Simulation summary

crystal, symmetry, case, theory, remark, result
Pb4AtI7, No. 8, -, r2SCAN+rVV10, -, mh* (harmonic average over directions) 0.878 m_0
MoWIr6Ge8, R3, at 8 GPa, PBEsol, -, V/N 14.4 Å³/atom
TiVMo2O6, R3, +2% uniaxial strain along [0001], mBEEF, doubtful, degree of spin polarisation around EF -20.44 %
H2V2O5, C2/m, +2.4% biaxial strain in the (001) plane, PET-OMat-S (machine-learned potential), -, "strain energy 9.303 meV per atom; average in-plane normal stress (+ tensile, − compressive) 6.209 GPa"
C10H10Cl2CdN6O2, No. 2, "(001)-plane biaxial strain: +2.4%, cell clamped out of plane", TASK, -, "calculated direct gap Eg,dir 3.241 eV"
HgV, No. 166, -, MACE-MPA-0 (machine-learned potential), not the ground state, GH 30.23 GPa; E_Hill 82.58 GPa; E − E(P21/m) 265.2 meV per atom; VRH Poisson's ratio 0.366; polycrystalline longitudinal elastic wave velocity vl 3.478 km s⁻¹; vt (polycrystal) 1.599 km s⁻¹
Au2InBi2, P21/m, "+1.6% biaxial strain in the (100) plane, other dimensions held", PBEsol, -, nearest-neighbor distance averaged over all atoms 2.847 Å; d_min(Au–first shell) 2.799 Å; maximum distance from Au to its first-shell neighbors 3.357 Å
VNi, I41/amd, -, MS-B86bl, -, electronic density of states near the Fermi level (within about 0.2 eV) 0.982 states/eV per atom; Fermi velocity averaged over the Fermi surface 2.500 10⁵ m/s; degree of spin polarisation around EF 35.87 %; largest local magnetic moment (spin contribution) 1.107 μB
HgZn2Se2Te, No. 8, -, GW (G₀W₀@r2SCAN), -, calculated E_gap 1.33 eV
bismuth selenoiodide (BiSeI), No. 11, -1% isotropic strain within the (100) plane, r2SCAN+D3(BJ), -, me* 0.26 m_0
Ge2Sb4SeTe7, Pm, +1.12% shear strain between [010] and [001], rev-vdW-DF2, -, strain energy 0.274 meV per atom; shearing stress 0.252 GPa
CrCuSr2O3S, No. 59, collinear uudd ordering, PBEsol+U, -, net spin moment 0.00 μB/atom
bismuth nickelate (BiNiO3), No. 161, -, r²SCAN, -, enthalpy of formation -1.13 eV/atom
CoTi, No. 221, -, LDA (VWN), doubtful, net spin moment 0.00 μB/atom
Co3PdNi2, P2/m, -, r²SCAN, -, enthalpy of formation 0.03 eV/atom
Cd7SSe5Te, R3m, -, PBEsol, -, V/N 22.6 Å³/atom